Relaxed structures from a DFT study of Sn on Si's site at the Si core of the Frank partial of vacancy type in SiC (P63mc)

They can include metastable forms and reference structures, such as a clean host or a free molecule. Learned potentials proposed many of the starting structures, and made any amorphous part.

The defect in the dipole's cell (C360Si359Sn), relaxed in r2SCAN:
720
Lattice="15.9459 -19.0004 0.0069 16.0182 19.0004 0.1043 0 0 12.3107" pbc="T T T"
C 14.197 -6.489 0.047
C 19.484 -6.549 0.076
Si 15.972 -5.88 0.052
Si 21.241 -5.866 0.075
C 16.022 -4.022 0.091
C 21.256 -3.998 0.095
C 10.709 -3.706 0.068
Si 17.796 -3.423 0.108
Si 12.549 -3.335 0.104
C 17.874 -1.553 0.15
C 8.989 2.862 0.119
Si 21.249 3.993 0.147
C 10.691 5.603 0.117
Si 7.123 5.741 0.066
C 16.011 5.931 0.124
C 21.276 5.854 0.107
Si 12.459 6.374 0.12
Si 17.771 6.573 0.116
C 7.139 7.648 0.063
C 12.471 8.252 0.097
C 17.769 8.465 0.091
Si 10.664 8.68 0.087
Si 15.992 9.079 0.091
C 10.669 10.562 0.065
C 12.692 -1.509 0.187
Si 10.981 -0.87 0.236
Si 16.132 -0.927 0.16
Si 21.362 -0.909 0.15
C 16.126 0.936 0.194
Si 14.39 1.553 0.209
Si 19.541 1.555 0.223
C 14.295 3.412 0.164
C 19.493 3.425 0.157
Si 10.734 3.745 0.155
Si 16.033 4.059 0.154
C 11.044 0.918 0.295
C 21.278 0.92 0.303
Si 9.223 1.023 0.399
Si 6.354 0.23 1.223
C 4.491 -0.358 1.344
C 25.257 0.461 1.345
C 7.997 -3.315 1.406
C 2.626 -2.902 1.443
Si 4.455 -2.306 1.417
Si 0.787 0.321 1.423
C 16.781 -16.756 1.468
C 18.62 -14.204 1.519
C 13.231 -14.04 1.499
Si 15.029 -13.493 1.512
Si 20.42 -13.536 1.547
C 15.04 -11.572 1.542
C 9.729 -11.097 1.517
Si 13.284 -10.823 1.535
C 7.941 -8.384 1.501
Si 11.509 -8.145 1.538
C 6.163 -5.672 1.476
Si 7.968 -5.221 1.462
Si 24.23 -1.104 1.539
C 30.89 -0.308 1.536
Si 27.184 0.531 1.478
C 6.349 2.281 1.479
Si 2.664 2.874 1.468
C 20.43 -11.62 1.574
Si 18.645 -11.033 1.562
C 18.79 -9.168 1.582
C 13.264 -8.928 1.554
C 23.938 -8.75 1.601
Sn 16.828 -8.459 1.569
Si 22.135 -8.308 1.596
C 16.846 -6.37 1.607
C 22.123 -6.439 1.61
C 11.518 -6.263 1.557
Si 18.631 -5.891 1.615
Si 13.34 -5.833 1.592
Si 23.87 -5.712 1.601
C 13.399 -3.982 1.639
C 18.662 -4.03 1.643
C 23.846 -3.891 1.598
Si 20.407 -3.389 1.643
Si 9.816 -3.01 1.61
Si 25.499 -2.977 1.592
C 29.109 -2.934 1.566
C 27.364 2.52 1.561
Si 29.186 3.024 1.574
Si 8.039 3.304 1.633
Si 23.877 3.802 1.577
C 8.032 5.214 1.618
C 23.932 5.649 1.588
Si 25.753 6.005 1.6
Si 9.78 6.095 1.647
Si 20.415 6.511 1.643
C 9.803 7.979 1.629
Si 7.99 8.37 1.606
C 15.125 8.423 1.635
C 20.417 8.393 1.621
Si 23.993 8.726 1.608
Si 13.331 8.941 1.632
Si 18.655 9.079 1.625
C 13.322 10.841 1.608
C 18.641 10.977 1.606
Si 11.514 11.297 1.602
Si 22.199 11.418 1.602
Si 16.858 11.634 1.604
C 11.497 13.213 1.589
C 16.84 13.556 1.582
Si 13.218 14.087 1.58
Si 18.637 14.174 1.575
Si 14.97 16.753 1.553
Si 15.18 -3.403 1.65
C 15.277 -1.542 1.698
C 20.497 -1.533 1.684
Si 13.549 -0.911 1.725
Si 18.734 -0.931 1.694
Si 16.96 1.566 1.733
C 11.68 3.321 1.706
C 16.897 3.442 1.697
C 22.092 3.362 1.69
Si 13.411 3.99 1.698
Si 18.642 4.058 1.692
C 13.373 5.841 1.664
C 18.641 5.934 1.659
Si 15.126 6.537 1.659
C 9.95 -1.179 1.804
C 13.568 0.93 1.758
C 18.698 0.933 1.752
Si 11.828 1.507 1.809
Si 22.167 1.517 1.882
C 8.764 -0.069 2.047
C 7.281 -0.559 2.611
Si 24.477 1.276 2.831
Si 7.179 -2.509 2.9
Si 3.564 0.303 2.916
C 14.039 -16.695 3.003
Si 15.872 -16.102 3.012
C 15.911 -14.177 3.048
Si 12.381 -13.299 3.043
Si 8.842 -7.846 3.039
C 8.831 -5.947 3.018
Si 5.311 -4.946 3.007
C 5.344 -3.003 2.967
C 1.716 -0.327 2.952
C 28.057 -0.271 3.039
C 3.586 2.234 2.999
Si 5.406 2.901 3.028
Si 17.713 -13.561 3.062
C 17.717 -11.639 3.093
C 12.382 -11.384 3.07
Si 15.922 -11.005 3.116
Si 21.278 -10.893 3.123
Si 10.635 -10.567 3.06
C 21.291 -9.001 3.144
C 10.594 -8.675 3.071
Si 14.141 -8.372 3.134
Si 19.522 -8.443 3.139
Si 24.806 -8.042 3.142
C 14.197 -6.489 3.132
C 19.485 -6.548 3.146
C 24.803 -6.171 3.139
Si 10.659 -5.57 3.095
Si 26.523 -5.269 3.135
C 10.709 -3.706 3.145
Si 22.994 -3.317 3.137
C 26.494 -3.339 3.128
Si 28.158 -2.334 3.1
C 23.157 -1.42 3.111
Si 29.958 0.354 3.071
C 24.697 3.094 3.094
Si 26.542 3.325 3.111
C 5.388 4.86 3.083
C 26.6 5.248 3.135
Si 7.122 5.74 3.145
Si 23.074 6.332 3.139
C 7.138 7.648 3.144
C 23.076 8.207 3.145
C 10.669 10.562 3.144
C 21.302 10.849 3.143
C 15.975 10.982 3.147
Si 14.176 11.552 3.142
Si 19.537 11.588 3.141
C 14.147 13.493 3.122
C 19.527 13.508 3.119
Si 15.928 14.187 3.117
C 15.902 16.116 3.095
Si 17.726 16.749 3.083
Si 15.972 -5.882 3.164
Si 21.241 -5.865 3.152
C 16.023 -4.023 3.197
C 21.256 -3.998 3.173
Si 17.796 -3.423 3.191
Si 12.549 -3.335 3.182
C 17.874 -1.554 3.23
Si 16.133 -0.928 3.241
Si 21.362 -0.91 3.23
C 8.989 2.862 3.198
C 14.295 3.412 3.241
C 19.493 3.425 3.235
Si 10.734 3.745 3.233
Si 21.249 3.993 3.225
Si 16.033 4.058 3.232
C 10.69 5.603 3.195
C 16.011 5.931 3.202
C 21.276 5.854 3.184
Si 12.459 6.374 3.198
Si 17.771 6.573 3.194
C 12.471 8.252 3.175
C 17.769 8.465 3.169
Si 10.664 8.68 3.165
Si 21.321 8.959 3.156
Si 15.992 9.079 3.169
C 15.836 -9.143 3.267
C 12.693 -1.509 3.265
Si 10.981 -0.87 3.314
C 16.126 0.936 3.272
Si 14.39 1.553 3.287
Si 19.541 1.554 3.301
C 11.044 0.918 3.373
C 21.277 0.919 3.383
Si 9.223 1.023 3.477
Si 6.354 0.23 4.301
C 4.491 -0.358 4.422
C 25.256 0.461 4.423
C 16.781 -16.757 4.545
Si 7.968 -5.222 4.539
C 7.997 -3.316 4.484
C 2.626 -2.902 4.52
Si 4.455 -2.306 4.494
Si 0.787 0.321 4.501
Si 2.663 2.874 4.546
C 18.618 -14.204 4.597
C 13.226 -14.047 4.578
Si 15.024 -13.505 4.599
Si 20.408 -13.523 4.625
C 15.026 -11.602 4.64
C 9.728 -11.097 4.595
Si 18.608 -10.998 4.639
Si 13.276 -10.828 4.62
C 7.94 -8.383 4.578
Si 11.494 -8.146 4.625
C 11.516 -6.263 4.636
C 6.163 -5.672 4.553
C 29.109 -2.934 4.643
Si 24.229 -1.104 4.617
C 30.89 -0.308 4.613
Si 27.183 0.53 4.555
C 6.35 2.28 4.558
C 27.362 2.518 4.639
Si 14.971 16.753 4.631
C 20.404 -11.591 4.651
C 18.597 -9.095 4.656
C 13.229 -8.932 4.652
C 23.939 -8.749 4.684
Si 16.816 -8.464 4.694
Si 22.138 -8.307 4.681
C 16.841 -6.567 4.68
C 22.122 -6.438 4.689
Si 18.61 -5.939 4.69
Si 13.336 -5.83 4.672
Si 23.869 -5.711 4.679
C 18.646 -4.063 4.719
C 13.396 -3.98 4.719
C 23.846 -3.891 4.676
Si 15.177 -3.4 4.737
Si 20.398 -3.404 4.72
Si 9.816 -3.01 4.688
Si 25.499 -2.977 4.67
Si 29.183 3.021 4.651
Si 8.039 3.304 4.711
Si 23.877 3.802 4.655
C 8.032 5.215 4.698
C 23.932 5.649 4.666
C 13.373 5.841 4.742
C 18.641 5.934 4.736
Si 25.753 6.005 4.678
Si 9.78 6.095 4.726
Si 15.126 6.537 4.737
Si 20.415 6.511 4.721
C 9.803 7.979 4.707
Si 7.989 8.372 4.685
C 15.125 8.423 4.713
C 20.417 8.393 4.699
Si 23.992 8.727 4.685
Si 13.331 8.941 4.709
Si 18.655 9.079 4.703
C 13.322 10.841 4.686
C 18.641 10.977 4.683
Si 11.514 11.298 4.68
Si 22.199 11.418 4.679
Si 16.858 11.634 4.681
C 11.498 13.213 4.667
C 16.84 13.556 4.66
Si 13.218 14.087 4.658
Si 18.637 14.174 4.653
C 15.275 -1.54 4.781
C 20.492 -1.542 4.761
Si 13.548 -0.91 4.804
Si 18.733 -0.932 4.773
C 13.568 0.93 4.836
C 18.697 0.932 4.83
Si 16.96 1.566 4.811
C 11.68 3.321 4.784
C 16.897 3.442 4.774
C 22.092 3.362 4.769
Si 13.411 3.99 4.775
Si 18.642 4.058 4.769
C 9.95 -1.179 4.882
Si 11.828 1.507 4.887
Si 22.167 1.516 4.96
C 8.764 -0.069 5.125
C 7.281 -0.559 5.689
Si 24.476 1.276 5.908
C 5.344 -3.003 6.044
Si 7.179 -2.509 5.978
C 1.717 -0.327 6.03
Si 3.564 0.303 5.994
C 14.039 -16.696 6.081
Si 15.873 -16.105 6.091
C 15.913 -14.184 6.127
Si 17.712 -13.56 6.139
Si 12.378 -13.302 6.122
Si 10.63 -10.568 6.139
Si 8.837 -7.846 6.12
C 8.829 -5.947 6.097
Si 5.311 -4.946 6.084
C 28.057 -0.271 6.117
Si 29.958 0.353 6.149
C 3.586 2.235 6.076
Si 5.404 2.905 6.104
C 17.715 -11.639 6.171
C 12.374 -11.389 6.151
Si 15.937 -10.977 6.17
Si 21.267 -10.887 6.199
C 15.927 -9.079 6.21
C 21.256 -8.997 6.207
C 10.582 -8.675 6.153
Si 14.168 -8.367 6.185
Si 19.476 -8.435 6.204
Si 24.807 -8.042 6.221
C 14.194 -6.488 6.207
C 19.482 -6.546 6.227
C 24.803 -6.171 6.217
Si 15.98 -5.927 6.225
Si 21.238 -5.866 6.23
Si 10.658 -5.569 6.174
Si 26.523 -5.269 6.213
C 10.707 -3.706 6.224
Si 22.992 -3.317 6.214
C 26.494 -3.34 6.206
Si 28.157 -2.335 6.177
C 23.156 -1.421 6.188
C 24.696 3.093 6.172
Si 26.541 3.324 6.188
C 5.384 4.869 6.157
C 26.597 5.246 6.213
Si 7.119 5.744 6.222
Si 23.074 6.332 6.216
C 7.13 7.652 6.22
C 23.075 8.206 6.223
C 17.769 8.465 6.246
Si 10.664 8.68 6.243
Si 21.32 8.959 6.233
Si 15.993 9.079 6.247
C 10.669 10.562 6.222
C 21.301 10.849 6.22
C 15.975 10.982 6.224
Si 14.177 11.552 6.22
Si 19.536 11.588 6.218
C 14.148 13.493 6.2
C 19.527 13.508 6.196
Si 15.928 14.187 6.195
C 15.902 16.116 6.173
Si 17.726 16.749 6.161
C 16.029 -4.055 6.261
C 21.254 -3.999 6.25
Si 17.795 -3.436 6.266
Si 12.546 -3.334 6.26
C 17.873 -1.562 6.306
C 12.691 -1.509 6.343
Si 16.134 -0.929 6.319
Si 21.359 -0.913 6.307
C 8.99 2.863 6.276
C 14.295 3.411 6.319
C 19.493 3.424 6.313
Si 10.735 3.745 6.311
Si 21.249 3.993 6.303
Si 16.033 4.059 6.309
C 10.691 5.603 6.273
C 16.011 5.932 6.279
C 21.275 5.853 6.262
Si 12.459 6.374 6.276
Si 17.771 6.573 6.271
C 12.471 8.253 6.253
Si 10.98 -0.87 6.392
C 16.127 0.935 6.351
Si 14.39 1.552 6.364
Si 19.54 1.554 6.379
C 11.043 0.918 6.451
C 21.276 0.917 6.46
Si 9.223 1.023 6.555
Si 6.354 0.23 7.378
C 4.491 -0.358 7.499
C 25.256 0.46 7.5
C 16.782 -16.76 7.623
C 6.162 -5.672 7.631
Si 7.967 -5.221 7.617
C 7.996 -3.315 7.561
C 2.626 -2.902 7.598
Si 4.455 -2.306 7.572
Si 0.788 0.32 7.579
Si 27.183 0.53 7.633
C 6.349 2.283 7.634
Si 2.663 2.874 7.623
C 18.617 -14.203 7.674
C 13.23 -14.043 7.654
Si 15.029 -13.497 7.667
Si 20.407 -13.521 7.703
C 15.035 -11.579 7.697
C 20.402 -11.59 7.729
C 9.724 -11.099 7.673
Si 18.607 -10.998 7.716
Si 13.279 -10.827 7.691
C 18.599 -9.097 7.736
C 13.252 -8.933 7.709
Si 16.826 -8.459 7.731
C 7.934 -8.383 7.656
Si 11.502 -8.146 7.693
C 11.517 -6.263 7.712
Si 13.337 -5.83 7.747
Si 25.498 -2.977 7.747
C 29.109 -2.934 7.721
Si 24.228 -1.105 7.694
C 30.891 -0.309 7.691
C 27.363 2.519 7.717
Si 29.185 3.022 7.729
Si 23.876 3.801 7.732
C 23.93 5.648 7.743
C 11.498 13.213 7.744
C 16.841 13.556 7.738
Si 13.218 14.087 7.736
Si 18.637 14.174 7.731
Si 14.971 16.753 7.709
C 23.928 -8.748 7.756
Si 22.121 -8.307 7.751
C 16.844 -6.566 7.76
C 22.12 -6.438 7.766
Si 18.61 -5.936 7.77
Si 23.868 -5.712 7.756
C 18.646 -4.063 7.798
C 13.397 -3.981 7.794
C 23.845 -3.892 7.753
Si 15.182 -3.414 7.805
Si 20.397 -3.404 7.798
Si 9.814 -3.009 7.765
C 20.491 -1.543 7.839
Si 18.732 -0.935 7.85
Si 8.038 3.306 7.788
C 22.091 3.361 7.846
Si 18.642 4.059 7.847
C 8.03 5.217 7.774
C 13.373 5.841 7.819
C 18.641 5.934 7.814
Si 25.751 6.003 7.756
Si 9.779 6.096 7.802
Si 15.127 6.537 7.814
Si 20.415 6.511 7.799
C 9.8 7.98 7.784
Si 7.985 8.373 7.761
C 15.125 8.423 7.79
C 20.417 8.393 7.777
Si 23.989 8.727 7.763
Si 13.332 8.941 7.787
Si 18.655 9.079 7.781
C 13.323 10.841 7.763
C 18.641 10.977 7.762
Si 11.516 11.298 7.757
Si 22.196 11.418 7.757
Si 16.858 11.634 7.759
C 15.278 -1.55 7.854
Si 13.55 -0.913 7.88
C 13.569 0.928 7.913
C 18.697 0.93 7.907
Si 16.961 1.567 7.888
C 11.681 3.321 7.861
C 16.897 3.442 7.852
Si 13.411 3.99 7.853
C 9.948 -1.179 7.959
Si 11.829 1.506 7.964
Si 22.167 1.515 8.037
C 8.763 -0.068 8.202
C 7.28 -0.559 8.766
Si 24.476 1.275 8.986
C 5.344 -3.003 9.122
Si 7.178 -2.509 9.055
C 1.717 -0.327 9.108
Si 3.564 0.303 9.071
C 14.038 -16.696 9.158
Si 15.873 -16.105 9.166
C 15.913 -14.184 9.198
Si 17.711 -13.56 9.216
Si 12.378 -13.302 9.197
C 17.715 -11.64 9.247
C 12.374 -11.389 9.221
Si 15.937 -10.978 9.235
Si 10.63 -10.568 9.213
C 15.927 -9.079 9.238
C 10.582 -8.675 9.221
Si 14.167 -8.367 9.249
Si 8.837 -7.846 9.193
C 8.829 -5.947 9.173
Si 10.658 -5.569 9.25
Si 5.311 -4.946 9.162
C 28.057 -0.271 9.194
Si 29.958 0.353 9.227
C 3.586 2.235 9.153
Si 5.404 2.905 9.181
C 24.696 3.093 9.249
C 5.384 4.869 9.234
Si 17.726 16.749 9.239
Si 21.267 -10.887 9.277
C 21.256 -8.997 9.284
Si 19.476 -8.435 9.282
Si 24.807 -8.041 9.293
C 14.194 -6.488 9.282
C 19.482 -6.547 9.306
C 24.803 -6.171 9.293
Si 15.98 -5.927 9.301
Si 21.238 -5.866 9.308
Si 26.523 -5.269 9.289
C 16.029 -4.055 9.338
C 21.254 -4 9.328
C 10.707 -3.706 9.3
Si 17.795 -3.436 9.344
Si 12.546 -3.334 9.336
Si 22.992 -3.317 9.291
C 26.494 -3.339 9.283
Si 28.158 -2.335 9.255
C 23.156 -1.421 9.266
Si 26.541 3.324 9.266
C 26.597 5.246 9.29
C 10.691 5.603 9.349
Si 7.119 5.744 9.299
C 21.276 5.853 9.34
Si 23.074 6.332 9.294
Si 17.771 6.573 9.349
C 7.13 7.652 9.298
C 23.075 8.206 9.301
C 12.471 8.253 9.33
C 17.769 8.465 9.324
Si 10.664 8.68 9.319
Si 21.32 8.959 9.312
Si 15.993 9.079 9.324
C 10.67 10.562 9.297
C 21.301 10.849 9.299
C 15.975 10.982 9.302
Si 14.177 11.552 9.298
Si 19.536 11.588 9.297
C 14.148 13.493 9.278
C 19.527 13.508 9.274
Si 15.928 14.187 9.273
C 15.902 16.116 9.25
C 17.873 -1.562 9.384
C 12.69 -1.509 9.42
Si 16.134 -0.928 9.392
Si 21.359 -0.913 9.384
C 16.127 0.936 9.426
Si 14.39 1.553 9.442
C 8.99 2.863 9.352
C 14.295 3.411 9.397
C 19.493 3.424 9.39
Si 10.735 3.745 9.387
Si 21.249 3.993 9.38
Si 16.033 4.059 9.387
C 16.011 5.932 9.357
Si 12.459 6.374 9.353
Si 10.979 -0.87 9.469
C 11.043 0.918 9.528
C 21.277 0.917 9.537
Si 19.541 1.554 9.456
Si 9.223 1.023 9.632
Si 6.354 0.23 10.455
C 7.997 -3.315 10.639
Si 4.455 -2.306 10.65
C 4.491 -0.358 10.577
C 25.256 0.46 10.578
C 16.781 -16.757 10.701
C 13.226 -14.047 10.731
Si 15.024 -13.506 10.735
C 7.94 -8.383 10.734
C 6.163 -5.672 10.709
Si 7.968 -5.221 10.695
C 2.626 -2.902 10.676
Si 0.787 0.321 10.656
Si 27.183 0.53 10.711
C 6.35 2.281 10.71
Si 2.663 2.874 10.701
C 18.618 -14.204 10.751
Si 20.408 -13.523 10.78
C 15.026 -11.602 10.753
C 20.404 -11.591 10.807
C 9.728 -11.097 10.751
Si 18.608 -10.998 10.794
Si 13.276 -10.828 10.76
C 18.597 -9.095 10.817
C 13.229 -8.932 10.766
C 23.94 -8.748 10.828
Si 16.815 -8.464 10.767
Si 22.138 -8.307 10.821
Si 11.494 -8.145 10.761
C 16.841 -6.568 10.84
C 22.122 -6.438 10.842
C 11.516 -6.263 10.788
Si 18.61 -5.939 10.849
Si 13.336 -5.829 10.822
Si 23.869 -5.711 10.833
C 23.846 -3.891 10.83
Si 9.816 -3.01 10.843
Si 25.499 -2.977 10.824
C 29.109 -2.934 10.799
Si 24.229 -1.104 10.772
C 30.89 -0.308 10.769
C 27.362 2.518 10.794
Si 29.183 3.021 10.806
Si 23.877 3.802 10.81
C 8.032 5.215 10.85
C 23.932 5.649 10.821
Si 25.753 6.005 10.834
Si 7.989 8.372 10.837
Si 23.992 8.727 10.841
C 13.322 10.841 10.841
C 18.641 10.977 10.84
Si 11.514 11.298 10.834
Si 22.199 11.418 10.835
Si 16.858 11.634 10.837
C 11.498 13.213 10.822
C 16.84 13.556 10.815
Si 13.218 14.087 10.813
Si 18.637 14.174 10.809
Si 14.971 16.753 10.786
C 18.646 -4.063 10.878
C 13.396 -3.979 10.869
Si 15.177 -3.398 10.874
Si 20.397 -3.404 10.876
C 15.275 -1.539 10.926
C 20.492 -1.542 10.918
Si 18.733 -0.932 10.926
Si 8.039 3.305 10.865
C 11.68 3.321 10.939
C 16.897 3.442 10.93
C 22.092 3.362 10.923
Si 13.411 3.99 10.93
Si 18.642 4.058 10.924
C 13.373 5.841 10.897
C 18.641 5.934 10.892
Si 9.78 6.095 10.88
Si 15.126 6.537 10.892
Si 20.415 6.511 10.877
C 9.803 7.979 10.861
C 15.125 8.423 10.868
C 20.417 8.393 10.855
Si 13.331 8.941 10.864
Si 18.655 9.079 10.859
C 9.95 -1.179 11.037
Si 13.548 -0.909 10.956
C 13.568 0.931 10.99
C 18.697 0.932 10.984
Si 11.828 1.508 11.042
Si 16.96 1.566 10.965
Si 22.168 1.517 11.114
C 8.764 -0.069 11.279
C 7.281 -0.559 11.844
Si 7.179 -2.509 12.133
Si 3.564 0.303 12.149
Si 24.477 1.276 12.063
C 14.039 -16.695 12.236
Si 15.872 -16.102 12.245
C 15.832 -9.145 12.177
Si 5.311 -4.946 12.24
C 5.344 -3.003 12.2
C 1.716 -0.327 12.186
C 3.586 2.234 12.231
C 15.911 -14.177 12.277
Si 17.713 -13.561 12.293
Si 12.381 -13.3 12.275
C 17.717 -11.64 12.325
C 12.382 -11.384 12.302
Si 15.921 -11.006 12.288
Si 10.635 -10.567 12.292
C 21.291 -9.001 12.347
C 10.594 -8.675 12.303
Si 14.139 -8.372 12.299
Si 19.523 -8.443 12.347
Si 8.842 -7.846 12.273
C 8.831 -5.947 12.252
Si 10.659 -5.57 12.328
Si 28.158 -2.335 12.333
C 23.157 -1.42 12.343
C 28.057 -0.271 12.272
Si 29.958 0.354 12.305
Si 5.406 2.902 12.257
C 24.697 3.094 12.327
Si 26.542 3.325 12.344
C 5.388 4.86 12.308
C 15.902 16.116 12.328
Si 17.726 16.749 12.316
Si 21.278 -10.893 12.352
Si 24.806 -8.042 12.372
C 24.803 -6.171 12.371
Si 26.523 -5.269 12.367
Si 22.994 -3.316 12.368
C 26.494 -3.339 12.361
C 26.6 5.248 12.368
Si 23.074 6.332 12.372
C 23.076 8.207 12.379
Si 21.321 8.959 12.389
C 21.302 10.849 12.377
C 15.975 10.982 12.38
Si 14.176 11.552 12.375
Si 19.537 11.588 12.374
C 14.147 13.493 12.355
C 19.527 13.508 12.352
Si 15.928 14.187 12.351
